We ran PBEsol on HSE06 geometries on a Ta interstitial in monoclinic HfO2 (charge -2, spin 1/2, about C1 symmetry, nucleus: Hf with 7 O at 2.09 to 2.26 Å, 2.86 Å from the atom with the most spin) (remark: hardly checked against measurements for such a metal; this charge is never the stable one; the orbital term is left out, and may be large; the isotropic part lacks core polarization) and found that its isotropic ¹⁷⁷Hf hyperfine coupling a is -9.91 MHz and its axial ¹⁷⁷Hf hyperfine coupling b (A∥ = a + 2b) is -2.00 MHz.